{"compound": "Rh", "system": "film, in (001) orientation,, ~9 Å thick", "method": "PBEsol", "D(E) averaged from about 0.2 eV below to about 0.2 eV above EF [states/eV per atom]": 1.523}
{"compound": "Zn2SiO4-V", "space_group": "Imma", "system": "B substituting for Si, 1 in 4", "method": "r2SCAN+D3(BJ)", "energy of substitution [eV]": 4.17}
{"compound": "RuRh3(100) slab", "space_group": "I4/mmm", "system": "9.4 Å thick layer", "method": "vdW-DF3-opt2", "remark": "doubtful: it includes the strain energy of another functional's geometry", "surface energy σ [J/m2]": 2.99}
{"compound": "K2Au4AsPSe8", "space_group": "P222", "method": "TASK", "remark": "doubtful", "conduction-band effective mass [m_e]": 0.80}
{"compound": "α′-Ga2S3", "space_group": "Cc", "system": "aluminum incorporated on the gallium sublattice (site 1 of 2), substitution level 1/16", "method": "HSE06", "remark": "doubtful: it includes the strain energy of another functional's geometry", "energy of substitution [eV]": -1.01}
{"compound": "Li3RhH4", "space_group": "Cmcm", "system": "neutral Li interstitial, 48-atom cell, from the pure elements", "method": "r2SCAN", "defect formation enthalpy ΔHf [eV]": -0.08}
{"compound": "Sr2CuO2ClI", "space_group": "I4mm", "method": "PBEsol+DMFT", "theoretical E_gap [eV]": 1.50}
{"compound": "AuCuSn2(11-20) slab", "space_group": "R-3", "system": "3.7 Å thick layer", "method": "HSE06", "D(E) averaged from about 0.2 eV below to about 0.2 eV above EF [states/eV per atom]": 0.486}
{"compound": "B8 BaO", "system": "bromine incorporated on the oxygen sublattice, x_Br = 6.25%", "method": "r2SCAN", "lattice parameter a [Å]": 3.836, "lattice parameter c [Å]": 6.747, "avg. dopant–NN distance (6 neighbors) [Å]": 3.079, "ΔV/V (per-atom volumes) [%]": 4.845}
{"compound": "FeCo4Ga5", "space_group": "P4/mmm", "system": "(101) surface, 11.1 Å film", "method": "PBEsol", "surface energy σ [J/m2]": 2.47}
{"compound": "ZrCuGe", "space_group": "I4/mmm", "system": "gallium incorporated on the germanium sublattice, x_Ga = 25%", "method": "HISS", "D(E) averaged from about 0.4 eV below to about 0.4 eV above EF [states/eV per atom]": 0.321}
{"compound": "AgNi2GaF8(100) slab", "space_group": "Cmmm", "system": "10.0 Å thick layer", "method": "PBEsol", "ionization potential [eV]": 6.21}
{"compound": "CaScMg4Cu4", "space_group": "P-1", "method": "r2SCAN", "theoretical E_gap [eV]": 0.00}
{"compound": "SrIrSi(100) slab", "space_group": "P4/nmm", "system": "6.1 Å thick layer", "method": "PBEsol", "D(E) averaged from about 0.2 eV below to about 0.2 eV above EF [states/eV per atom]": 0.495}
{"compound": "WZrSe3Te", "space_group": "P-3m1", "system": "indium incorporated on the zirconium sublattice, x_In = 25%", "method": "r2SCAN+rVV10", "D(E) averaged from about 0.4 eV below to about 0.4 eV above EF [states/eV per atom]": 0.265}
{"compound": "WPtCu(100) slab", "space_group": "P4/nmm", "system": "4.1 Å thick layer", "method": "LDA", "D(E) averaged from about 0.2 eV below to about 0.2 eV above EF [states/eV per atom]": 0.833}
{"compound": "TiNiCu2(010) slab", "space_group": "P21/m", "system": "7.5 Å thick layer", "method": "LDA", "vacuum work function [eV]": 4.32}
{"compound": "L12 NbRu3", "system": "iridium incorporated on the ruthenium sublattice, substitution level 1/24", "method": "HSE06", "energy of substitution [eV]": -0.85}
{"compound": "In2BNP2", "space_group": "P3m1", "system": "Ge substituting for B, 1 in 4", "method": "PBEsol", "lattice parameter a [Å]": 3.687, "lattice parameter c [Å]": 9.175, "avg. dopant–NN distance [Å]": 1.916, "ΔV/V (per-atom volumes) [%]": 4.688}
{"compound": "CaWO4", "space_group": "C2/c", "system": "Hf substituting for Ca, 1 in 4", "method": "SOGGA", "energy of substitution [eV]": 1.38}
{"compound": "CoPSe(001) slab", "space_group": "P213", "system": "13.8 Å thick layer", "method": "PET-OMat-S (machine-learned potential)", "surface energy σ [J/m2]": 0.97}
{"compound": "AuCu3Al2", "space_group": "C2/c", "system": "mercury incorporated on the gold sublattice, substitution level 1/8", "method": "PBEsol", "D(E) averaged from about 0.4 eV below to about 0.4 eV above EF [states/eV per atom]": 0.225}
{"compound": "rhombohedral Al4C3", "space_group": "R-3m", "system": "Na substituting for Al (1-fold site), 6.25% Na", "method": "mTASK", "remark": "doubtful: the moment doesn't fit the electron count, so bands are partly filled on this k-mesh", "theoretical largest eigenvalue gap in the neighborhood of the Fermi level [eV]": 1.741, "theoretical E_gap (HOMO-LUMO) [eV]": 0.000, "measured": "undoped Al4C3 (R-3m): band gap = 3.0 eV (approximate value)"}
{"compound": "MgLaRhGe2(100) slab", "space_group": "I-4m2", "system": "8.3 Å thick layer", "method": "EV93", "D(E) averaged from about 0.2 eV below to about 0.2 eV above EF [states/eV per atom]": 0.568}